DFT results

[TASK] near-interface O vacancy with 2 N substituted for 2 O beside it, for amorphous Al2O3 on amorphous SiO2, at a depth of 0.6 Å in amorphous Al2O3 from interface 1 (remark: one site in one model; a metastable level in HSE06; involves a charge at which two N have bonded as N2 or its anion; the defect moves or rebonds away from this site; a nearby site is lower; a lower state of another sort isn't counted; includes a wider rearrangement of the stack; an unsure charge correction; the same calculation in HSE06 missed its lab check): E(+3/+2) − E_V, with E_V of amorphous Al2O3 = 1.12 eV